Simulation summary

cubic ZrIrCuGa (#216) by r2SCAN -> unit cell dimension a 6.289 angstrom, mass density 11.13 g cm⁻³, ⟨dNN⟩ 2.723 angstrom, Ga–neighbour distance averaged over the 8 closest atoms 2.723 angstrom
rocksalt SnTe (#225), substitutional cobalt on the tin site, 1 in every 16 substituted by r2SCAN (remark: doubtful: the cells may differ in a second way, such as a distortion that only some of them made, so their differences needn't come from the stated change) -> unit cell dimension a 6.381 angstrom, ⟨dNN⟩ (dopant site, 6-fold coordination) 3.142 angstrom, ΔV/V (per-atom volumes) 0.454 %
Y4ScSb5 (I4/m) by r2SCAN -> unit cell dimension a 9.715 angstrom, unit-cell edge length c 6.158 angstrom, mass density 5.769 g cm⁻³, ⟨dNN⟩ 3.031 angstrom, smallest interatomic separation 2.993 angstrom
monoclinic Ba3In2P4 (#15), substitutional cadmium on the indium site, 1 in every 8 substituted by r2SCAN -> unit cell dimension a 14.09 angstrom, b lattice parameter 10.94 angstrom, unit-cell edge length c 7.093 angstrom, ⟨dNN⟩ (dopant site, 4-fold coordination) 2.656 angstrom, ΔV/V (per-atom volumes) -0.143 %
hexagonal Mg3PtPd2Ga3 (#189) by r2SCAN -> unit cell dimension a 6.929 angstrom, unit-cell edge length c 3.636 angstrom, mass density 7.577 g cm⁻³, ⟨dNN⟩ 2.642 angstrom, smallest interatomic separation 2.579 angstrom
monoclinic Pb3CdSnS5 (#8) by r2SCAN -> unit cell dimension a 7.148 angstrom, b lattice parameter 4.127 angstrom, unit-cell edge length c 17.04 angstrom
trigonal Zn2SiO4 (#164), substitutional nitrogen on the oxygen site (4-fold site), with 12.5% nitrogen by r2SCAN -> unit cell dimension a 5.939 angstrom, unit-cell edge length c 4.896 angstrom, average distance from the dopant site to its nearest neighbor 1.697 angstrom, ΔV/V (per-atom volumes) 0.090 %
tetragonal Pd5Ni3 (#123) by r2SCAN -> unit cell dimension a 2.732 angstrom, unit-cell edge length c 14.41 angstrom
monoclinic Sc2CuSe (#11), substitutional nitrogen on the selenium site, 1 in every 8 substituted by r2SCAN -> unit cell dimension a 3.681 angstrom, b lattice parameter 3.811 angstrom, unit-cell edge length c 10.74 angstrom, ⟨dNN⟩ (dopant site, 6-fold coordination) 2.328 angstrom, ΔV/V (per-atom volumes) -2.878 %
tetragonal Be2Zn3SSe4 (#119), substitutional arsenic on the sulfur site, 1 in every 5 substituted by HSE06 -> unit cell dimension a 3.832 angstrom, unit-cell edge length c 27.39 angstrom, ⟨dNN⟩ (dopant site, 4-fold coordination) 2.328 angstrom, ΔV/V (per-atom volumes) 0.744 %
triclinic HPb2PF10 (#2), substitutional antimony on the lead site, 1 in every 4 substituted by r2SCAN+rVV10 -> unit cell dimension a 4.504 angstrom, b lattice parameter 4.730 angstrom, unit-cell edge length c 8.819 angstrom, ⟨dNN⟩ (dopant site, 5-fold coordination) 2.431 angstrom, ΔV/V (per-atom volumes) 0.288 %
wolframite-type InVO4 (P2/c), H substituting for O (4-fold site), 1 in 32 by HSE06 (remark: doubtful: the cells may differ in a second way, such as a distortion that only some of them made, so their differences needn't come from the stated change) -> unit cell dimension a 4.754 angstrom, b lattice parameter 5.743 angstrom, unit-cell edge length c 5.074 angstrom, ΔV/V (per-atom volumes) 4.673 %